Within HSE06-D3(BJ)//r2SCAN+rVV10, the reaction [C6H6N]* + Ru(EtCp)2 → EtCp* + [C6H6N]Ru(EtCp) (Ru(EtCp)2 = bis(ethylcyclopentadienyl)ruthenium) at a full inhibitor layer of aniline (bound by aniline + OH* → C6H6N* + H2O; 4.2 per nm²) on Cu2O(100) with 5.6 bridging OH per nm² (a model of copper's native oxide) (1.43 nm² cell) (remark: not checked against measurements; a surface atom is drawn up, over an unknown barrier; from a constrained structure, not a true saddle) is found to have an apparent barrier (transition state vs. separated reactants) of 5.42 eV and a transition-state energy relative to the adsorbed state of 6.16 eV.
The reaction [C5H7O2]* + Mo(NtBu)2(NMe2)2 → NMe2* + [C5H7O2]Mo(NtBu)2(NMe2)* (Mo(NtBu)2(NMe2)2 = bis(tert-butylimido)bis(dimethylamido)molybdenum) at a full inhibitor layer of acetylacetone (enol) (bound by Hacac → C5H7O2* + ½ H2; 3.4 per nm²), less one molecule per cell, on bare TiN(100) (1.78 nm² cell) was studied in optB88-vdW//r2SCAN+rVV10 (remark: not checked against measurements; an unconfirmed saddle), where its apparent barrier (transition state vs. separated reactants) equals 1.95 eV and its transition-state energy relative to the adsorbed state equals 2.95 eV.
The reaction [C6H5N]H* + ZnEt2 → [C6H5N]ZnEt* + C2H6 (ZnEt2 = diethylzinc) at a full inhibitor layer of aniline (bound by aniline → C6H6N* + ½ H2; 2.6 per nm²) on clean (110) facet of Mo (slab cell with a surface area of 1.54 nm²) was studied in optB88-vdW//r2SCAN+rVV10 (remark: not checked against measurements), where its apparent barrier (transition state vs. separated reactants) equals 0.91 eV and its reaction energy to the fully separated products, referenced to the separated reactants equals -0.91 eV.
The reaction O-H* + HfCl4 → O-HfCl3* + HCl at a full inhibitor layer of butyltrihydroxysilane (bound by Si(nBu)(OH)3 + H* → SiC4H11O2* + H2O; 2.8 per nm²), less one molecule per cell, on a-SiO2 with a surface OH coverage of 4.1 per nm² (slab cell with a surface area of 1.45 nm²) was studied in r2SCAN+rVV10 (remark: not checked against measurements; one patch of a glass that a learned potential made; the slab has a lower form; the top may be a constrained point on the way into the layer), where its apparent barrier (transition state vs. separated reactants) equals -1.08 eV, its transition-state energy relative to the adsorbed state equals 0.59 eV and its change in transition-state energy on inhibition, inhibited minus uninhibited, most favourable site on each surface equals -0.35 eV.
The reaction Hf(MeCp)2Me(OMe) → C14H19HfO* + H* (by C-H scission; Hf(MeCp)2Me(OMe) = methoxo(methyl)bis(methylcyclopentadienyl)hafnium) at a full inhibitor layer of ethanol (bound by EtOH → C2H5O* + ½ H2; 6.7 per nm²), less one molecule per cell, on clean (110) facet of W (slab cell with a surface area of 1.48 nm²) was studied in r2SCAN+rVV10 (remark: not checked against measurements; the reference layer relaxed to a lower form), where its apparent barrier (transition state vs. separated reactants) equals 1.37 eV, its transition-state energy relative to the adsorbed state equals 2.09 eV and its change in transition-state energy on inhibition, inhibited minus uninhibited, most favourable site on each surface equals 4.31 eV.
The reaction Ru(tmm)(CO)3 → C7H5O3Ru* + H* (by C-H scission; Ru(tmm)(CO)3 = tricarbonyl(trimethylenemethane)ruthenium) at a full inhibitor layer of acetic acid (bound by AcOH → C2H3O2* + ½ H2; 6.8 per nm²), less one molecule per cell, on bare Co(0001) (1.47 nm² cell) was studied in rev-vdW-DF2//r2SCAN+rVV10 (remark: not checked against measurements; an unconfirmed saddle; the inhibitors move aside, over an unknown barrier; the top may be a constrained point on the way into the layer), where its apparent barrier (transition state vs. separated reactants) equals 1.13 eV, its transition-state energy relative to the adsorbed state equals 1.73 eV and its change in transition-state energy on inhibition, inhibited minus uninhibited, most favourable site on each surface equals 3.32 eV.
Within optB88-vdW//r2SCAN+rVV10, the reaction O-H* + Hf(NMe2)4 → O-Hf(NMe2)3* + HNMe2 (Hf(NMe2)4 = tetrakis(dimethylamido)hafnium) at a full inhibitor layer of trimethoxy(propyl)silane (bound by Si(nPr)(OMe)3 + H* → SiC5H13O2* + CH4O; 2.3 per nm²) on hydroxylated monoclinic ZrO2(-111), with 4.5 bridging OH per nm² (1.33 nm² cell) (remark: not checked against measurements; from a constrained structure, not a true saddle) is found to have an apparent barrier (transition state vs. separated reactants) of 3.10 eV, a transition-state energy relative to the adsorbed state of 3.90 eV and a change in transition-state energy on inhibition, inhibited minus uninhibited, most favourable site on each surface of 5.32 eV.
Within rev-vdW-DF2//r2SCAN+rVV10, the reaction O-H* + Hf(NMe2)4 → O-Hf(NMe2)3* + HNMe2 (Hf(NMe2)4 = tetrakis(dimethylamido)hafnium) at a full inhibitor layer of ethanol (bound by EtOH + OH* → C2H5O* + H2O; 5.4 per nm²) on a-Al2O3 with a surface OH coverage of 7.2 per nm² (slab cell with a surface area of 1.11 nm²) (remark: not checked against measurements; a surface atom is drawn up, over an unknown barrier; from a constrained structure, not a true saddle; one patch of a glass that a learned potential made; the slab has a lower form; the top may be a constrained point on the way into the layer) is found to have an apparent barrier (transition state vs. separated reactants) of 0.75 eV.
Within optB88-vdW//r2SCAN+rVV10, the reaction Hf(NMe2)4 → Hf(NMe2)3* + NMe2* (Hf(NMe2)4 = tetrakis(dimethylamido)hafnium) at a full inhibitor layer of pyrrole (bound by pyrrole → C4H4N* + ½ H2; 4.0 per nm²) on clean (111) facet of Cu (slab cell with a surface area of 1.48 nm²) (remark: not checked against measurements; the inhibitors move aside, over an unknown barrier) is found to have an apparent barrier (transition state vs. separated reactants) of -0.28 eV, a transition-state energy relative to the adsorbed state of 0.78 eV and a ΔE, separated reactants → adsorbed products of -1.06 eV.
Within r2SCAN+rVV10, the reaction Si-O + H2 → Si-H + H-O of one molecule with one Si-O bond in porous organosilicate glass (SiCOH) with two methyl groups to three Si (modelled as Si27C18O45H54) (mean over 3 typical bonds) (remark: barely checked against measurements; the glass is a bond-switching model; probably about 0.2 eV too low, to judge by coupled cluster on molecules) is found to have a reaction barrier measured from the free molecule and the empty glass of 2.71 eV and a transition-state energy above the molecule's lowest state beside the bond of 2.78 eV.
The reaction B-O + H2O → B-OH + H-O of one molecule with one B-O bond in B/P co-doped amorphous silica (3 B and 2 P per 14 Si, Si28B6P4O75 supercell) (minimum from a search over such bonds) was studied in r2SCAN+rVV10 (remark: barely checked against measurements; the glass is a bond-switching model; probably about 0.2 eV too low, to judge by coupled cluster on molecules), where its reaction barrier measured from the free molecule and the empty glass equals 0.24 eV.
Within HSE06-D3(BJ)//r2SCAN+rVV10, the reaction [C2H3O2]* + Ru(dmpd)2 → dmpd* + [C2H3O2]Ru(dmpd) (Ru(dmpd)2 = bis(2,4-dimethylpentadienyl)ruthenium) at a full inhibitor layer of acetic acid (bound by AcOH + NH2* → C2H3O2* + NH3; 4.3 per nm²) on amorphous Si3N4 with 4.3 NH2 and 4.3 NH per 100 Å² of surface (slab cell with a surface area of 1.16 nm²) (remark: not checked against measurements; from a constrained structure, not a true saddle; its edge-sharing tetrahedra may be unusually reactive; one patch of a glass that a learned potential made; the slab has a lower form) is found to have an apparent barrier (transition state vs. separated reactants) of 5.13 eV and a transition-state energy relative to the adsorbed state of 5.90 eV.
Within HSE06-D3(BJ)//r2SCAN+rVV10, the reaction Ru(EtCp)* + H2 → RuH(EtCp)* + H* (with that H on an atom that held the fragment) on surface product of Ru(CpEt)2 + O-H* → O-Ru(CpEt)* + HCpEt on a-TiO2 with 4.1 OH sites per square nanometer (slab cell with a surface area of 1.46 nm²) (remark: not checked against measurements; one patch of a glass that a learned potential made) is found to have an apparent barrier (transition state vs. separated reactants) of 0.18 eV and a ΔE, separated reactants → adsorbed products of -0.83 eV.
The reaction Ru(tmm)(CO)3 → Ru(tmm)(CO)2* + CO (Ru(tmm)(CO)3 = tricarbonyl(trimethylenemethane)ruthenium) at a full inhibitor layer of acetylacetone (enol) (bound by Hacac + OH* → C5H7O2* + H2O; 3.1 per nm²) on a-Ta2O5 with a surface OH coverage of 4.7 per nm² (slab cell with a surface area of 1.27 nm²) was studied in rev-vdW-DF2//r2SCAN+rVV10 (remark: not checked against measurements; an unconfirmed saddle; one patch of a glass that a learned potential made; the slab has a lower form), where its apparent barrier (transition state vs. separated reactants) equals 1.38 eV, its transition-state energy relative to the adsorbed state equals 2.01 eV and its change in transition-state energy on inhibition, inhibited minus uninhibited, most favourable site on each surface equals 0.50 eV.
The reaction Si-N + H2S → Si-SH + H-N of one molecule with one Si-N bond in hydrogenated amorphous silicon carbon nitride (SiCN:H) with 39 at.% H (model composition Si36N22C28H54) (mean from a sample of 3 typical bonds) was studied in r2SCAN on r2SCAN+rVV10 geometries (remark: barely checked against measurements; the glass is a bond-switching model; probably about 0.2 eV too low, to judge by coupled cluster on molecules; many such bonds gave no path; at some sites the attacked bond doesn't fully break; at some sites it includes a lasting rearrangement of the glass), where its reaction barrier measured from the free molecule and the empty glass equals 1.90 eV.
The reaction Si-O + HCl → Si-Cl + H-O of one molecule with one Si-O bond in Si2N2O (amorphous) (mean from a sample of 2 typical bonds) was studied in r2SCAN+rVV10 (remark: barely checked against measurements; a learned potential made the glass; probably about 0.2 eV too low, to judge by coupled cluster on molecules; many such bonds gave no path; the molecule may have easier ways to react; at some sites the attacked bond doesn't fully break), where its reaction barrier measured from the free molecule and the empty glass equals 3.08 eV and its transition-state energy above the molecule's lowest state beside the bond equals 2.12 eV.
Within HSE06-D3(BJ)//r2SCAN+rVV10, the ligand transfer F* + BCl3 → Cl* + BFCl2, which hands Cl to a top Hf atom (originally bonded to 5 F and 3 O; already with 2 Cl in place of as many F; already 2.8 Å from its original site) on fluorinated (-111) facet of m-HfO2 carrying 18.3 F per square nanometre (A = 1.31 nm² per surface cell) (remark: r2SCAN+rVV10 missed its lab check on barriers; a higher saddle may lie on the way; other bonds change too; the saddle covers only a later part of the step; the starting surface has a lower form; the surface is metastable, as it has a lower form) is found to have an energy of the transition state relative to the isolated reactants of -0.48 eV.
Within r2SCAN on r2SCAN+rVV10 geometries, the reaction Hf-N + H2O → Hf-OH + H-N of one molecule with one Hf-N bond in Hf2Si2O5N2 (amorphous) (at one 2.17 Å bond picked as typical, with the attacked Hf bonded to 3 N and 5 O, and the leaving N to 1 Si and 3 Hf at angles of 90°, 109° and 125° to the bond) (remark: barely checked against measurements; a learned potential made the glass; other bonds change too; probably about 0.2 eV too low, to judge by coupled cluster on molecules; the search is unsure in glasses with a metal; the attacked bond doesn't fully break; a higher saddle may lie on the way) is found to have a reaction barrier measured from the free molecule and the empty glass of 0.90 eV and a transition-state energy above the molecule's lowest state beside the bond of 0.93 eV.
The reaction Hf(NMe2)4 → Hf(NMe2)3* + NMe2* (Hf(NMe2)4 = tetrakis(dimethylamido)hafnium) at a full inhibitor layer of (dimethylamino)trimethylsilane (bound by SiMe3(NMe2) + H* → SiC3H9* + C2H7N; 2.7 per nm²), less one molecule per cell, on amorphous MoO3 with an OH density of 4.1 nm⁻², as a model of native Mo oxide (slab cell with a surface area of 1.46 nm²) was studied in HSE06-D3(BJ)//r2SCAN+rVV10 (remark: not checked against measurements; from a constrained structure, not a true saddle; one patch of a glass that a learned potential made), where its apparent barrier (transition state vs. separated reactants) equals 0.35 eV, its transition-state energy relative to the adsorbed state equals 1.59 eV and its change in transition-state energy on inhibition, inhibited minus uninhibited, most favourable site on each surface equals 1.16 eV.
Within r2SCAN+rVV10, the reaction [C2H3O2]* + HfCl4 → Cl* + [C2H3O2]HfCl3* at a full inhibitor layer of acetic acid (bound by AcOH + OH* → C2H3O2* + H2O; 3.8 per nm²), less one molecule per cell, on amorphous RuO2 film on Ru(0001) bearing 3.8 OH/nm² (model of the native oxide on Ru) (slab cell with a surface area of 1.57 nm²) (remark: not checked against measurements; one patch of a glass that a learned potential made; the reference layer relaxed to a lower form) is found to have an apparent barrier (transition state vs. separated reactants) of -1.30 eV, a transition-state energy relative to the adsorbed state of 0.56 eV and a ΔE, separated reactants → adsorbed products of -1.75 eV.
The reaction HfCl4 → HfCl3* + Cl* at a full inhibitor layer of aniline (bound by aniline → C6H6N* + ½ H2; 1.9 per nm²) on bare Ru(0001) (1.57 nm² cell) was studied in optB88-vdW//r2SCAN+rVV10 (remark: not checked against measurements), where its apparent barrier (transition state vs. separated reactants) equals -2.78 eV, its transition-state energy relative to the adsorbed state equals 0.02 eV, its change in transition-state energy on inhibition, inhibited minus uninhibited, most favourable site on each surface equals -0.54 eV and its ΔE, separated reactants → adsorbed products equals -2.98 eV.
The reaction Hf-O + NH3 → Hf-NH2 + H-O of one molecule with one Hf-O bond in HfSiO4 (amorphous) (single reaction site chosen for low ETS and low E_product, 1.97 Å bond, first shell of attacked Hf: 6 O, of leaving O: 2 Hf, θ(Hf–O–Hf) = 107°) was studied in r2SCAN+rVV10 (remark: barely checked against measurements; a learned potential made the glass; other bonds change too; probably about 0.2 eV too low, to judge by coupled cluster on molecules; the search is unsure in glasses with a metal; the attacked bond doesn't fully break), where its reaction barrier measured from the free molecule and the empty glass equals 0.01 eV.
The reaction Ru(tmm)(CO)3 → Ru(tmm)(CO)2* + CO (Ru(tmm)(CO)3 = tricarbonyl(trimethylenemethane)ruthenium) at a full inhibitor layer of acetic acid (bound by AcOH + OH* → C2H3O2* + H2O; 3.4 per nm²), less one molecule per cell, on amorphous WO3 surface bearing 4.1 OH groups per square nanometer, a model of the native oxide on W metal (slab cell with a surface area of 1.46 nm²) was studied in HSE06-D3(BJ)//r2SCAN+rVV10 (remark: not checked against measurements; from a constrained structure, not a true saddle; one patch of a glass that a learned potential made), where its apparent barrier (transition state vs. separated reactants) equals 1.21 eV, its transition-state energy relative to the adsorbed state equals 2.11 eV and its change in transition-state energy on inhibition, inhibited minus uninhibited, most favourable site on each surface equals 0.16 eV.